BaThN2 (P63/mmc) by DFT-r2SCAN => electrons per atom (filled shells, Ba 5p) 5.9, band centre from the valence band top (filled shells, Ba 5p) -12.78 eV, electrons per atom (filled shells, Th 6d) 1.9, band centre from the valence band top (filled shells, Th 6d) -2.04 eV, electrons per atom (filled shells, Th 5f) 0.6, band centre from the valence band top (filled shells, Th 5f) -1.26 eV
Zr4Cu3Zn (P4/mmm) by DFT-r2SCAN => electrons per atom (filled shells, Zr 4d) 3.3, band centre from the Fermi level (filled shells, Zr 4d) -2.00 eV, electrons per atom (filled shells, Cu 3d) 9.6, band centre from the Fermi level (filled shells, Cu 3d) -3.37 eV, electrons per atom (filled shells, Zn 3d) 9.9, band centre from the Fermi level (filled shells, Zn 3d) -7.42 eV
monoclinic double perovskite Sr2MnTeO6 by r2SCAN+U => electrons per atom (filled shells, O 2p) 5.2, band centre from the valence band top (filled shells, O 2p) -3.53 eV
Bi3Cu2Sb3O14 (C2/m) by r2SCAN+U => electrons per atom (filled shells, Sb 5s) 0.7, band centre from the valence band top (filled shells, Sb 5s) -8.68 eV, electrons per atom (filled shells, Sb 5p) 1.1, band centre from the valence band top (filled shells, Sb 5p) -5.34 eV, electrons per atom (filled shells, O 2p) 5.1, band centre from the valence band top (filled shells, O 2p) -3.03 eV
La2Cu5Ga (Cmcm) by DFT-r2SCAN => electrons per atom (filled shells, Ga 4s) 1.3, band centre from the Fermi level (filled shells, Ga 4s) -6.23 eV, electrons per atom (filled shells, Ga 4p) 2.4, band centre from the Fermi level (filled shells, Ga 4p) -1.76 eV
Sr2Rh3PdGe4 (P-4m2) by DFT-r2SCAN => electrons per atom (filled shells, Rh 4d) 8.5, band centre from the Fermi level (filled shells, Rh 4d) -2.67 eV, electrons per atom (filled shells, Pd 4d) 9.3, band centre from the Fermi level (filled shells, Pd 4d) -3.75 eV, electrons per atom (filled shells, Ge 4s) 1.5, band centre from the Fermi level (filled shells, Ge 4s) -9.03 eV
InV9S12 (R-3) by DFT-r2SCAN => electrons per atom (filled shells, In 5s) 1.9, band centre from the valence band top (filled shells, In 5s) -3.55 eV, electrons per atom (filled shells, In 5p) 0.8, electrons per atom (filled shells, V 3d) 3.8, band centre from the valence band top (filled shells, V 3d) -2.10 eV, electrons per atom (filled shells, S 3p) 4.7
LaMg2Sb2 (I4/mmm) by r2SCAN+rVV10 => electrons per atom (filled shells, La 5d) 2.2, band centre from the Fermi level (filled shells, La 5d) -2.35 eV, electrons per atom (filled shells, La 4f) 0.2, band centre from the Fermi level (filled shells, La 4f) -1.88 eV, electrons per atom (filled shells, Sb 5s) 1.7, band centre from the Fermi level (filled shells, Sb 5s) -10.00 eV
Hf4Rh5In (P4/mmm) by DFT-r2SCAN => electrons per atom (filled shells, Hf 5d) 2.8, band centre from the Fermi level (filled shells, Hf 5d) -3.36 eV, electrons per atom (filled shells, Rh 4d) 8.3, band centre from the Fermi level (filled shells, Rh 4d) -3.31 eV, electrons per atom (filled shells, In 5s) 1.1, band centre from the Fermi level (filled shells, In 5s) -6.94 eV
Na2Mn2TiS6 (C2/m) by DFT-r2SCAN => electrons per atom (filled shells, Mn 3d) 5.2, band centre from the valence band top (filled shells, Mn 3d) -3.12 eV, electrons per atom (filled shells, Ti 3d) 2.5, electrons per atom (filled shells, S 3p) 4.8, band centre from the valence band top (filled shells, S 3p) -2.78 eV
BaIrB (Cmce) by DFT-r2SCAN => electrons per atom (filled shells, Ba 5p) 6.0, band centre from the Fermi level (filled shells, Ba 5p) -13.91 eV, electrons per atom (filled shells, Ir 5d) 8.1, band centre from the Fermi level (filled shells, Ir 5d) -2.94 eV, electrons per atom (filled shells, B 2p) 2.6, band centre from the Fermi level (filled shells, B 2p) -3.31 eV
C7H6O2S5 (P2_1) by r2SCAN+rVV10 => electrons per atom (filled shells, C 2p) 2.5, band centre from the valence band top (filled shells, C 2p) -6.17 eV, electrons per atom (filled shells, H 1s) 0.6, band centre from the valence band top (filled shells, H 1s) -5.98 eV, electrons per atom (filled shells, O 2p) 4.2, band centre from the valence band top (filled shells, O 2p) -4.71 eV
K2BC3N3 (Fdd2) by DFT-r2SCAN => electrons per atom (filled shells, K 3p) 6.0, band centre from the valence band top (filled shells, K 3p) -13.92 eV, electrons per atom (filled shells, B 2p) 2.7, band centre from the valence band top (filled shells, B 2p) -5.33 eV, electrons per atom (filled shells, C 2p) 2.3, band centre from the valence band top (filled shells, C 2p) -5.24 eV
MgIn (Pmma) by DFT-r2SCAN => electrons per atom (filled shells, In 5s) 1.5, band centre from the Fermi level (filled shells, In 5s) -5.38 eV, electrons per atom (filled shells, In 5p) 2.7, band centre from the Fermi level (filled shells, In 5p) -3.07 eV
Cr4OF11 (P2) by r2SCAN+U => electrons per atom (filled shells, Cr 3d) 3.8, band centre from the valence band top (filled shells, Cr 3d) -2.85 eV, electrons per atom (filled shells, O 2p) 4.6, band centre from the valence band top (filled shells, O 2p) -3.28 eV, electrons per atom (filled shells, F 2p) 5.6, band centre from the valence band top (filled shells, F 2p) -4.36 eV
Mg2RhIrO8 (Cmmm) by DFT-r2SCAN => electrons per atom (filled shells, Rh 4d) 6.6, band centre from the Fermi level (filled shells, Rh 4d) -3.89 eV, electrons per atom (filled shells, Ir 5d) 6.0, band centre from the Fermi level (filled shells, Ir 5d) -5.33 eV, electrons per atom (filled shells, O 2p) 4.9, band centre from the Fermi level (filled shells, O 2p) -3.21 eV
Sr3Pt2Au (Cmmm) by DFT-r2SCAN => electrons per atom (filled shells, Pt 5d) 9.6, band centre from the Fermi level (filled shells, Pt 5d) -2.57 eV, electrons per atom (filled shells, Au 5d) 9.9, band centre from the Fermi level (filled shells, Au 5d) -4.76 eV
TiV2Sn (P4_2/mmc) by DFT-r2SCAN => electrons per atom (filled shells, Ti 3d) 3.0, band centre from the Fermi level (filled shells, Ti 3d) -1.48 eV, electrons per atom (filled shells, V 3d) 3.9, band centre from the Fermi level (filled shells, V 3d) -1.54 eV, electrons per atom (filled shells, Sn 5s) 1.3, band centre from the Fermi level (filled shells, Sn 5s) -8.56 eV
Y2NpN4 (Pbam) by DFT-r2SCAN => electrons per atom (filled shells, N 2p) 3.9, band centre from the valence band top (filled shells, N 2p) -2.41 eV
SrGeN (P4/nmm) by DFT-r2SCAN => electrons per atom (filled shells, Ge 4s) 1.5, band centre from the Fermi level (filled shells, Ge 4s) -8.21 eV, electrons per atom (filled shells, Ge 4p) 2.3, band centre from the Fermi level (filled shells, Ge 4p) -3.67 eV, electrons per atom (filled shells, N 2p) 4.5, band centre from the Fermi level (filled shells, N 2p) -3.11 eV
MgZnS2 (Cm) by DFT-r2SCAN => electrons per atom (filled shells, Zn 3d) 10, band centre from the valence band top (filled shells, Zn 3d) -5.64 eV, electrons per atom (filled shells, S 3p) 5.4, band centre from the valence band top (filled shells, S 3p) -1.87 eV
Sr2Bi3 (Immm) by r2SCAN+rVV10 => electrons per atom (filled shells, Bi 6s) 1.9, band centre from the Fermi level (filled shells, Bi 6s) -10.60 eV, electrons per atom (filled shells, Bi 6p) 3.9, band centre from the Fermi level (filled shells, Bi 6p) -2.10 eV
CuAu3Ga (P-1) by DFT-r2SCAN => electrons per atom (filled shells, Ga 4p) 2.6, band centre from the Fermi level (filled shells, Ga 4p) -4.37 eV
Au3Ga2Al (Pmmn) by DFT-r2SCAN => electrons per atom (filled shells, Au 5d) 9.6, band centre from the Fermi level (filled shells, Au 5d) -5.57 eV, electrons per atom (filled shells, Ga 4s) 1.3, band centre from the Fermi level (filled shells, Ga 4s) -6.57 eV, electrons per atom (filled shells, Ga 4p) 2.2, band centre from the Fermi level (filled shells, Ga 4p) -4.47 eV